First-principles data

| formula | case | functional | remark | result |
|---|---|---|---|---|
| low-density a-InGaZnO4 model with ρ = 5.24 g·cm⁻³ | Zn atom (bonded to 4 O at 1.94 to 2.03 Å), sample 2, generated by quenching, no defect introduced | LAK on r2SCAN geometries | such values missed their lab check; a learned potential made the glass | quadrupole coupling C_Q of ⁶⁷Zn 39.1 MHz |
| amorphous GaZnO_x (Ga/Zn = 1/5) | Zn atom (bonded to 4 O; 2.67 Å from the defect) at interstitial H (charge +1; as a hydroxyl; nearest metals Zn at 2.4 Å, Zn at 2.6 Å, Zn at 2.6 Å, Zn at 2.6 Å and Zn at 2.7 Å) | r²SCAN | such values missed their lab check; a learned potential made the glass | quadrupole coupling C_Q of ⁶⁷Zn -28.1 MHz; field-gradient asymmetry η 0.52 |
| amorphous In-Ga-Zn-O (In:Ga:Zn = 1:1:4) | Zn atom (bonded to 4 O at 1.87 to 2.13 Å) (the lower in coupling of 2 such), sample 2, generated by quenching, no defect introduced | HSE06 on r2SCAN geometries | such values missed their lab check; a learned potential made the glass | quadrupole coupling C_Q of ⁶⁷Zn -32.2 MHz |
| amorphous Ga-Zn oxide (Ga:Zn = 2:1) | Zn atom (with a share of the trapped electrons; neighbours O at 1.83 and 2.14 Å; nearest metal Ga at 2.35 Å; 1.29 Å from the defect) at an O vacancy (charge 0; the missing O was bonded to 1 Ga and 2 Zn; nearest metals Zn at 1.3 Å, Ga at 1.8 Å, Zn at 2.8 Å, Ga at 3.0 Å and Zn at 3.1 Å) | LAK on r2SCAN geometries | such values missed their lab check; a learned potential made the glass; includes a lasting rearrangement of the glass | quadrupole coupling C_Q of ⁶⁷Zn -51.1 MHz; field-gradient asymmetry η 0.84 |
| amorphous In-Ga-Zn-O (In:Ga:Zn = 1:3:6) | Zn atom (bonded to 5 O at 1.93 to 2.20 Å), sample 1, generated by quenching, no defect introduced | LAK on r2SCAN geometries | such values missed their lab check; a learned potential made the glass | quadrupole coupling C_Q of ⁶⁷Zn -12.3 MHz |
| amorphous In-Ga-Zn-O (In:Ga:Zn = 2:1:2) | Zn atom (with a share of the trapped electrons; neighbours O at 1.96, 1.99 and 2.30 Å; nearest metal Zn at 2.42 Å; 3.77 Å from the defect) at interstitial H (charge -1; as a hydroxyl; nearest metals Zn at 2.6 Å, In at 2.7 Å, In at 2.7 Å, In at 2.8 Å and Zn at 3.0 Å) | LAK on r2SCAN geometries | such values missed their lab check; a learned potential made the glass; metals trap two of the electrons, and in HSE06 such forms are almost never as stable as charge +1; includes a lasting rearrangement of the glass | quadrupole coupling C_Q of ⁶⁷Zn 29.2 MHz; field-gradient asymmetry η 0.45 |
| amorphous In-Ga-Zn-O (In:Ga:Zn = 4:2:3) | Zn atom (bonded to 4 O at 1.94 to 2.00 Å), sample 5, generated by quenching, no defect introduced | r²SCAN | such values missed their lab check; a learned potential made the glass | quadrupole coupling C_Q of ⁶⁷Zn -15.3 MHz; field-gradient asymmetry η 0.22 |
| amorphous In-Ga-Zn-O (In:Ga:Zn = 2:1:3) | Zn atom (bonded to 5 O at 1.97 to 2.23 Å), sample 2, generated by quenching, no defect introduced | LAK on r2SCAN geometries | such values missed their lab check; a learned potential made the glass | quadrupole coupling C_Q of ⁶⁷Zn 14.5 MHz |
| amorphous InZnO_x (In/Zn = 1/5) | Zn atom (bonded to 4 O at 1.93 to 2.05 Å) (the 3rd highest in coupling of 3 such), sample 2, generated by quenching, no defect introduced | HSE06 on r2SCAN geometries | such values missed their lab check; a learned potential made the glass | quadrupole coupling C_Q of ⁶⁷Zn -18.1 MHz |
| amorphous InZnO_x (In/Zn = 1/1) | Zn atom (bonded to 4 O at 1.95 to 2.07 Å), sample 2, generated by quenching, no defect introduced | r²SCAN | such values missed their lab check; a learned potential made the glass; the sign means little, as η is near 1 | quadrupole coupling C_Q of ⁶⁷Zn 17.3 MHz; field-gradient asymmetry η 0.94 |
| amorphous InZnO_x (In/Zn = 1/3) | Zn atom (bonded to 4 O; 3.73 Å from the defect) at an O vacancy holding one H (charge +1; as H on metal; the missing O was bonded to 2 In and 1 Zn; nearest metals Zn at 1.8 Å, In at 2.1 Å, Zn at 2.7 Å, In at 2.7 Å and Zn at 2.9 Å) | HSE06 on r2SCAN geometries | such values missed their lab check; a learned potential made the glass; includes a lasting rearrangement of the glass | quadrupole coupling C_Q of ⁶⁷Zn 20.1 MHz |
| amorphous In-Ga-Zn-O (In:Ga:Zn = 2:1:1) | Zn atom (bonded to 4 O; 3.98 Å from the defect) at an O vacancy (charge +2; the missing O was bonded to 1 In, 1 Ga and 2 Zn; nearest metals Zn at 1.9 Å, In at 2.4 Å, Zn at 2.8 Å, Ga at 2.8 Å and Ga at 3.6 Å) | LAK on r2SCAN geometries | such values missed their lab check; a learned potential made the glass; includes a lasting rearrangement of the glass | quadrupole coupling C_Q of ⁶⁷Zn 13.1 MHz |
| amorphous In-Ga-Zn-O (In:Ga:Zn = 3:1:2) | Zn atom (bonded to 4 O at 1.91 to 1.98 Å), sample 7, generated by quenching, no defect introduced | r2SCAN with semicore states | such values missed their lab check; a learned potential made the glass | quadrupole coupling C_Q of ⁶⁷Zn 14.1 MHz |
| amorphous In-Ga-Zn-O (In:Ga:Zn = 2:2:1) | Zn atom (bonded to 4 O at 1.99 to 2.05 Å), sample 7, generated by quenching, no defect introduced | r²SCAN | such values missed their lab check; a learned potential made the glass | quadrupole coupling C_Q of ⁶⁷Zn 13.0 MHz; field-gradient asymmetry η 0.89 |
| amorphous InZnO_x (In/Zn = 5/1) | Zn atom (bonded to 4 O; 3.36 Å from the defect) at an O vacancy holding two H (charge +2; as one H on metal and a hydroxyl; the missing O was bonded to 3 In; nearest metals In at 2.1 Å, In at 2.1 Å, In at 2.3 Å, In at 3.4 Å and In at 3.6 Å) | LAK on r2SCAN geometries | such values missed their lab check; a learned potential made the glass; includes a lasting rearrangement of the glass | quadrupole coupling C_Q of ⁶⁷Zn 13.2 MHz |
| amorphous In-Ga-Zn oxide (In:Ga:Zn = 1:4:1) | Zn atom (with a share of the trapped electrons; neighbours O at 1.99, 2.05, 2.15 and 2.20 Å; nearest metal Ga at 2.40 Å; 3.17 Å from the defect) at an O vacancy holding one H (charge -1; as H on metal; the missing O was bonded to 3 Ga; nearest metals Ga at 1.8 Å, Ga at 2.2 Å, Ga at 2.4 Å, Ga at 2.8 Å and Zn at 3.2 Å) | HSE06 on r2SCAN geometries | such values missed their lab check; a learned potential made the glass; it may ionize in a larger cell; metals trap two of the electrons, and in HSE06 such forms are almost never as stable as charge +1 | quadrupole coupling C_Q of ⁶⁷Zn 12.9 MHz; field-gradient asymmetry η 0.43 |